Calculated properties

Task: estimate the PBE result for In4AuAg3N4I4 [C2].
Answer: shortest Au–neighbor distance in the first coordination shell 2.100 Å and longest Au bond length in the first coordination shell 2.100 Å

Q: What does LDA give for Au4O3S3 [C2]?
A: The shortest Au–neighbor distance in the first coordination shell is 2.004 Å and the longest Au bond length in the first coordination shell is 2.326 Å.

Q: What does PBEsol give for In4Au [C2/m]?
A: The shortest Au–neighbor distance in the first coordination shell is 2.801 Å and the longest Au bond length in the first coordination shell is 2.805 Å.

Q: What does PBEsol give for BiInAu4 [R3] (-4.5% isotropic strain within the (0001) plane) (remark: doubtful)?
A: The shortest Au–neighbor distance in the first coordination shell is 2.746 Å and the longest Au bond length in the first coordination shell is 3.600 Å.

Q: What does PBEsol give for Au3Ag2In2Bi3 [C2/m]?
A: The shortest Au–neighbor distance in the first coordination shell is 2.745 Å and the longest Au bond length in the first coordination shell is 3.200 Å.

Task: estimate the PBE result for AuIn2Sn2 [C2/m].
Answer: shortest Au–neighbor distance in the first coordination shell 2.968 Å and longest Au bond length in the first coordination shell 3.367 Å

Task: estimate the PBEsol result for Cu3Au3Sn2 [P-6m2] (+1.6% biaxial strain in the (10-10) plane, other dimensions held) (remark: doubtful).
Answer: shortest Au–neighbor distance in the first coordination shell 2.737 Å

Task: estimate the PBEsol result for Sn4AuIn4Cu [C2].
Answer: shortest Au–neighbor distance in the first coordination shell 2.812 Å and longest Au bond length in the first coordination shell 2.898 Å